Calculated properties

| compound | space group | system | functional | result |
|---|---|---|---|---|
| NaAg3HfS4 | P-43m, #215 | - | SOGGA11 | volume 28 Å³ per atom |
| CoCu5Pd3 | Imm2, #44 | - | TASK | density of states within about 0.2 eV of the Fermi level 0.503 states/eV per atom; spin polarisation near the Fermi level -43.31 %; largest spin moment on one atom 2.178 μB |
| In4AsSb3 | Pc, #7 | - | MACE-MPA-0 (machine-learned potential) | longitudinal speed of sound in a polycrystal 3.488 km/s; transverse speed of sound in a polycrystal 1.800 km/s; elastic Debye temperature 184.4 K |
| V6MoRu | P4/mmm, #123 | - | MS-PBEl | density of states within about 0.2 eV of the Fermi level 0.971 states/eV per atom |
| Co3PdNi4 | C2/m, #12 | pressurized to 10 GPa | DFT (PBEsol) | lattice constant a 7.834 Å; lattice constant b 3.454 Å; lattice constant c 6.932 Å; density 10.21 g/cm³; mean distance to the nearest neighbour 2.402 Å; shortest distance from Co to its first shell of neighbours 2.380 Å |
| LiCa2RuO6 | I4/m | - | WC | volume 11 Å³ per atom |
| Ta2PtNiCu2Al2 | P-4m2 | - | HSE06 hybrid DFT | bulk modulus 195 GPa |
| TiPdAl | P63/mmc, #194 | - | DFT-LDA | volume 15 Å³ per atom |